{"formula": "Pb2OFCl", "sg": "#67", "case": "(110) surface plane, 8.0 Å film", "xc": "SevenNet-l3i5 (machine-learned potential)", "specific surface energy [J/m2]": 0.33}
{"formula": "rock-salt HfN", "sg": "#225", "case": "(001) surface plane, 4.5 Å film", "xc": "PBEsol", "specific surface energy [J/m2]": 1.76}
{"formula": "δ′-NbN", "sg": "#194", "case": "(10-10) surface plane, 10.3 Å film", "xc": "LDA", "remark": "doubtful: it includes the strain energy of another functional's geometry", "specific surface energy [J/m2]": 2.78}
{"formula": "B1 AlN", "case": "(110) surface plane, 4.3 Å film", "xc": "PET-OMat-S (machine-learned potential)", "specific surface energy [J/m2]": 3.33}
{"formula": "PbSi7", "sg": "#160", "case": "(11-20) surface plane, 9.9 Å film", "xc": "r2SCAN+SOC", "remark": "doubtful: it includes the strain energy of another functional's geometry", "specific surface energy [J/m2]": 1.26}
{"formula": "MnP-type CrP", "sg": "Pnma", "case": "(010) surface, 7.5 Å film", "xc": "PBE", "remark": "doubtful: it includes the strain energy of another functional's geometry", "specific surface energy [J/m2]": 2.12}
{"formula": "Co2GeS2Se", "sg": "#4", "case": "(001) surface plane, 11.1 Å film", "xc": "MACE-MPA-0 (machine-learned potential)", "specific surface energy [J/m2]": 0.70}
{"formula": "InGaAsSb", "sg": "#160", "case": "(11-20) surface plane, 4.4 Å film", "xc": "PET-MAD-S 1.6 (machine-learned potential)", "specific surface energy [J/m2]": 0.47}
{"formula": "rock-salt SnTe", "sg": "Fm-3m", "case": "(110) surface, 6.8 Å film", "xc": "MACE-MPA-0 (machine-learned potential)", "specific surface energy [J/m2]": 0.38}
{"formula": "WMoSi4", "sg": "C2/m", "case": "(100) surface, 12.2 Å film", "xc": "PBEsol", "remark": "doubtful: it includes the strain energy of another functional's geometry", "specific surface energy [J/m2]": 2.69}
{"formula": "w-BN", "sg": "P63mc", "case": "(11-20) surface, 10.2 Å film", "xc": "SCAN", "remark": "doubtful: it includes the strain energy of another functional's geometry", "specific surface energy [J/m2]": 2.41}
{"formula": "TaNbN", "sg": "#129", "case": "(100) surface plane, 4.7 Å film", "xc": "LDA", "remark": "doubtful: it includes the strain energy of another functional's geometry", "specific surface energy [J/m2]": 2.87}
{"formula": "B1 YSb", "case": "(001) surface plane, 9.3 Å film", "xc": "PET-OMAD-S (machine-learned potential)", "specific surface energy [J/m2]": 0.63}
{"formula": "BiCuSeO", "sg": "P4/nmm", "case": "(100) surface, 3.9 Å film", "xc": "PET-OMAD-S (machine-learned potential)", "specific surface energy [J/m2]": 0.46}
{"formula": "Bi2O2S", "sg": "#139", "case": "(100) surface plane, 5.7 Å film", "xc": "SCAN", "remark": "doubtful: it includes the strain energy of another functional's geometry", "specific surface energy [J/m2]": 0.95}
{"formula": "NbMo5", "sg": "Cmmm", "case": "(010) surface, 20.0 Å film", "xc": "PET-OMAD-S (machine-learned potential)", "specific surface energy [J/m2]": 3.04}
{"formula": "tetrataenite (NiFe)", "case": "(110) surface plane, 5.2 Å film", "xc": "LDA", "specific surface energy [J/m2]": 3.37}
{"formula": "Sc2InN3", "sg": "#164", "case": "(10-10) surface plane, 5.6 Å film", "xc": "PBEsol", "specific surface energy [J/m2]": 2.89}
{"formula": "In5As4Sb", "sg": "I-4m2", "case": "(100) surface, 6.6 Å film", "xc": "LDA", "remark": "doubtful: it includes the strain energy of another functional's geometry", "specific surface energy [J/m2]": 0.66}
{"formula": "TiMo", "sg": "Cmmm", "case": "(010) surface, 11.7 Å film", "xc": "PBE", "specific surface energy [J/m2]": 2.17}
{"formula": "InGaN2", "sg": "#156", "case": "(11-20) surface plane, 10.1 Å film", "xc": "PBE+D4", "remark": "doubtful: it includes the strain energy of another functional's geometry", "specific surface energy [J/m2]": 1.58}
{"formula": "anti-Ruddlesden–Popper Ca4Bi2O", "case": "(100) surface plane, 7.0 Å film", "xc": "PBEsol", "specific surface energy [J/m2]": 0.95}
{"formula": "Ni2InSb", "sg": "Pmn21", "case": "(100) surface, 3.8 Å film", "xc": "PBE", "specific surface energy [J/m2]": 0.84}
{"formula": "MnFeAl2Sn2", "sg": "#115", "case": "(001) surface plane, 12.0 Å film", "xc": "PET-OMat-S (machine-learned potential)", "specific surface energy [J/m2]": 0.71}
{"formula": "wurtzite ZnTe", "sg": "P63mc", "case": "(10-10) surface, 11.3 Å film", "experiment": "ZnTe (F-43m): surface energy 0.56 J/m² ((110) face, fracture energy, fracture experiments)", "xc": "PBE", "specific surface energy [J/m2]": 0.21}
{"formula": "Co2GeSi", "sg": "#4", "case": "(001) surface plane, 9.1 Å film", "xc": "PET-OMat-S (machine-learned potential)", "specific surface energy [J/m2]": 1.73}
{"formula": "zinc-blende AlAs", "sg": "F-43m", "case": "(110) surface, 16.2 Å film", "xc": "PBE", "specific surface energy [J/m2]": 0.71}
{"formula": "TaCr2", "sg": "P63/mmc", "case": "(10-10) surface, 4.2 Å film", "xc": "PET-OMAD-S (machine-learned potential)", "specific surface energy [J/m2]": 3.30}
{"formula": "Zr2NbCN2", "sg": "#44", "case": "(010) surface plane, 9.0 Å film", "xc": "PET-MAD-S 1.6 (machine-learned potential)", "specific surface energy [J/m2]": 1.43}
{"formula": "MgZn3O4", "sg": "Amm2", "case": "(010) surface, 4.0 Å film", "xc": "PBE", "specific surface energy [J/m2]": 2.60}
{"formula": "CuSnAs2", "sg": "#122", "case": "(110) surface plane, 6.2 Å film", "xc": "MACE-MPA-0 (machine-learned potential)", "specific surface energy [J/m2]": 0.53}
{"formula": "Sc2InGaN4", "sg": "P4/mmm", "case": "(110) surface, 4.5 Å film", "xc": "PBEsol", "specific surface energy [J/m2]": 1.01}